Computed values

| crystal | symmetry | system | method | remark | result |
|---|---|---|---|---|---|
| a single Hf adatom on Au(111) | - | - | PBEsol | the same calculation in r2SCAN+rVV10 missed its lab check on metal adatoms; the adatom is metastable, as it's lower once it enters or rearranges the surface | adatom binding energy relative to the free atom (negative = bound) -5.529 eV |
| TiAl | P4/mmm | cleavage on the (110) plane, L10 structure, cut between atomic planes 1.41 Å apart, with Al outermost on one side and Ti on the other | r2SCAN | not checked against measurements; r2SCAN probably overstates the clean faces' magnetism | relaxed work of separation W_sep in the 1×1 surface cell (both surfaces combined) 4.13 J m-2; unrelaxed work of separation (both surfaces combined) 4.22 J m-2; ideal cleavage strength (rigid separation) 23.7 GPa; opening δ at σ_max 0.75 Å; rigid W_sep per broken bond 0.50 eV |
| silanol-terminated SiO2 (α-cristobalite, (101) face) with 4.9 single ≡Si–OH sites per nm² | - | C atom (in C12H31GaN3; bonded to 2 H, N and C; C-N 1.49 Å, C-C 1.51 Å; one of 2 alike) of reacted Ga(NEt2)3 (turned into C12H31GaN3 (with H from the slab, on O)), coverage 0.61 per nm² | r2SCAN on r2SCAN+rVV10 geometries | other products may be lower | Bader effective charge of carbon in the ground state 0.33 e; Bader charge of C with the core hole (hole charge included) -0.76 e; ΔN_Bader of the adsorbate (core-hole state minus ground state, overestimates charge transfer) 0.07; range (max − min) of C 1s shifts over like atoms in the initial-state approximation 0.12 eV |
| PtSSe/ZrS2 heterobilayer (PtSSe on top, Se-Pt-S from the bottom) with the top layer slid 7/12 of the long cell diagonal from AbC CaB stacking | - | sites lettered from the bottom, anions in capitals, strained to a common lattice, AbC AbC is at 1/3 | r2SCAN+rVV10 | not checked against measurements | E_rel (reference: AbC AbC stacking) 22.00 meV per unit cell; interlayer spacing d (between the facing atomic planes) 3.186 Å; potential step (top vacuum minus bottom vacuum) -652.7 mV |
| interstitial F in the subsurface region of the Si/Ti-terminated C54 TiSi2(131) surface | - | axes a < b < c, the most weakly bound atom of an adsorbed layer of 9.5 F atoms/nm² (7 per cell), with the others left on the surface, most stable site 2.15 to 4.3 Å deep | rev-vdW-DF2 | metastable, as a structure with a displaced host atom lies lower | F height above the topmost atoms of the clean surface -3.74 Å; shortest d(F–Si) 1.81 Å; shortest d(F–Ti) 2.04 Å; distance from F to its nearest F neighbor in the adlayer 5.22 Å; atoms-in-molecules (AIM) charge of fluorine -0.94 e |
| 4H-SiC | P63mc | Ga on Si's site next to interstitial H, 4H polytype, charge 0, on the Si site with 4 C at 1.89 to 1.90 Å | r2SCAN | such values missed their lab check | initial-state ΔBE(C 1s) vs. defect-free crystal (single atom at r = 1.7 Å from defect center) 0.50 eV; initial-state ΔBE(C 1s) vs. defect-free crystal (single atom at r = 1.9 Å from defect center) -0.18 eV; ΔEB(C 1s) relative to the perfect crystal (initial state, mean of 2 atoms 2.4 Å from the defect centre) -0.21 eV; ΔEB(Si 2p) relative to the perfect crystal (initial state, mean of 2 atoms 2.8 Å from the defect centre) 0.04 eV; initial-state Si 2p core-level binding energy shift relative to the pristine crystal, averaged over 2 atoms at 2.9 Å from the defect center (lower value of 2 inequivalent site types at that distance) -0.08 eV; initial-state ΔEB(Si 2p) w.r.t. perfect crystal (one atom at r = 2.9 Å from defect center, higher-valued of 2 site types at this r) 0.22 eV |
| N2 adsorbed on Rh(211) precovered with 9.4 NH per nm² | - | 1.07 nm² cell | RPBE//rev-vdW-DF2 | the same calculation in rev-vdW-DF2 missed its lab check on clean surfaces | adsorption energy, with more negative values meaning stronger binding 0.12 eV; shift in adsorption energy vs. the clean surface (positive if weaker) 0.59 eV |
| anatase TiO2 | I41/amd | Ni on Ti's site, net spin 1 μB at charge +1 and 0 μB at charge 0 | r2SCAN | the same atoms are lower as another defect; such energies were too low in their lab check | vertical emission energy for radiative electron capture at charge state +1 1.26 eV |
| the reactant complex of the gas-phase ligand exchange W(CH3)6 + Zn(C2H5)2 → W(C2H5)(CH3)5 + Zn(C2H5)(CH3) | - | singlet | PBE0-D3(BJ)//ωB97X-D3(BJ) | not checked against measurements | relative enthalpy at 298 K (vs. separated reactants) -17.6 kJ mol⁻¹ |
| monoclinic HfO2 | P21/c | Sn on Hf's site next to interstitial H, net spin 0 μB at charge -1 and 1 μB at charge -2, in a metastable form at charge -2 | r2SCAN | one charge is never the lowest (negative U); the pair isn't bound at some charges; such barriers missed their lab check, and real ones can be far lower | electron capture barrier Eb (classical, CCD, initial charge state q = -1) 0.17 eV |
| a-Ta3N5 | - | reaction Ta-N + CH3OH → Ta-OCH3 + H-N of one molecule with one Ta-N bond, at one 2.11 Å bond picked for a low transition state, with the attacked Ta bonded to 6 N, and the leaving N to 4 Ta at angles of 95°, 119° and 148° to the bond | r2SCAN+rVV10 | this method missed its lab check on reaction energies; a learned potential made the glass; other bonds change too; the search is unsure in glasses with a metal; the attacked bond doesn't fully break | Gibbs free energy of reaction at 25 °C with each gas at 1 bar 1.06 eV; Gibbs free energy of reaction at 400 °C with each gas at 1 bar 1.84 eV; Gibbs free energy of reaction at 900 °C with each gas at 1 bar 2.84 eV |
| AlH(CH3)2* → Al(CH3)2* + H* step on Al/Ni-terminated NiAl(110) carrying 2.4 preadsorbed acetylacetonate (acac) ligands per nm² | - | 1.64 nm² cell, acac: acetylacetonate | RPBE//rev-vdW-DF2 | the layer rearranges into a lower form than its reference | reverse reaction barrier with respect to separately adsorbed products 0.48 eV |
| Al(CH3)3 on Al/Rh-terminated RhAl(110) with 7.9 preadsorbed CH3 per nm² | - | 1.01 nm² cell | rev-vdW-DF2 | an adsorbed state may be short-lived | net Bader charge of the adsorbate -0.01 e; adsorbate-induced work function change 0.29 eV; wavenumber of the stiffest harmonic adsorbate mode 2997 cm^-1 |
| silicon adatom on silicon-precovered molybdenum (321) (5.4 × 10¹⁴ preadsorbed atoms/cm²) | - | 1.11 nm² cell | rev-vdW-DF2 | - | net Bader charge of the adsorbate -0.23 e; adsorbate-induced work function change 0.08 eV; wavenumber of the stiffest harmonic adsorbate mode 268 cm^-1 |
| amorphous phase of In-Ga-Zn-O with 1:1:2 cation stoichiometry | - | O atom (bonded to 2 Ga and 1 Zn; 3.58 Å from the defect) at interstitial H (charge -1; as H on metal; nearest metals Ga at 1.7 Å, In at 1.9 Å, Zn at 2.8 Å, Zn at 2.9 Å and Zn at 3.2 Å) | r2SCAN | not checked against measurements; a learned potential made the glass; usually not the lowest form at this charge; without the cell's charged background, about 0.2 eV higher per unit of positive charge; with the core hole its sign may differ | ΔEB(O 1s, initial state) with respect to the pristine-film O average 0.17 eV; defect-induced initial-state shift in the O 1s binding energy of the same atom 0.02 eV |
| a free-standing (010) film of 6 cation layers cut from polar orthorhombic (Pca21) Hf0.5Zr0.5O2 | - | polar axis c, Hf and Zr in alternate planes, with 2 H2O taken up on each face per 27 Å² cell | r2SCAN+rVV10 | not checked against measurements; the bare film is only metastable; sensitive to the arrangement of H | Δ(E_vac − E_VBM) relative to the bare film (bulk VBM, mean of the two faces) -0.50 eV |